Computed values

[ωB97X-D3(BJ)] gas-phase reaction Nb(CH3)3Cl2 + HCOOH → Nb(HCOO)(CH3)3Cl + HCl: new Nb–O bond length in the first product = 2.22 Å, Nb-O Mayer BO (bond formed, product 1) = 1.05, Hirshfeld charge of Nb in the first product = 0.82 e, d(H–Cl) of the new bond in the second product = 1.28 Å, Mayer bond order (MBO) of the newly formed H–Cl bond in the second product = 0.99